Simulation summary

| Crystal | Symmetry | Case | Method | Remark | ω$_{max}$(Γ) [1/cm] |
|---|---|---|---|---|---|
| monoclinic C$_4$SiTa$_2$Ti | P2/m, #10 | - | PBEsol | without LO-TO splitting | 772 |
| orthorhombic Zr$_3$In intermetallic | Pmmm, #47 | - | HISS | without LO-TO splitting | 185 |
| orthorhombic RbNaAuBi intermetallic | Ama2, #40 | - | r²SCAN | without LO-TO splitting | 151 |
| rhombohedral PSYZn | R$\bar{3}$m, #166 | - | r2SCAN+D3(BJ) | without LO-TO splitting | 317 |
| monoclinic Ba$_5$O$_2$Se$_4$Sr | C2/m, #12 | - | SevenNet-l3i5 (machine-learned potential) | without LO-TO splitting | 272 |
| trigonal C$_6$NbSi$_5$ | P3m1, #156 | - | r²SCAN | without LO-TO splitting | 902 |
| cubic Pt$_3$Rh intermetallic | Pm$\bar{3}$m, #221 | cell parameters taken from Mn$_3$Rh | PET-OMat-S (machine-learned potential) | without LO-TO splitting | 301 |
| hexagonal tantalum carbide TaC | P$\bar{6}$2m, #189 | cell parameters taken from TaN | PET-OMat-S (machine-learned potential) | without LO-TO splitting | 815 |
| cubic CuPbBi intermetallic | F$\bar{4}$3m, #216 | - | LDA | without LO-TO splitting | 107 |
| orthorhombic Sc$_2$Mn$_2$Ni$_3$Rh intermetallic | Fmmm, #69 | - | PBEsol | without LO-TO splitting | 298 |
| rhombohedral Be$_2$Cd$_2$S$_3$Se | R3m, #160 | uniaxially strained by -1% along [1$\bar{1}$00] | r²SCAN | without LO-TO splitting | 615 |
| trigonal sodium copper selenide NaCu$_3$Se$_2$ | P$\bar{3}$m1, #164 | - | LDA | doubtful: it relaxed to a cell whose proportions differ from the given one's by over 8%; without LO-TO splitting | 376 |